Calculated properties

r2SCAN+rVV10 predicts that TiNb₂Sb (space group P4₂/mmc) has a DOS within ~0.4 eV of E_F of 0.999 states/eV per atom.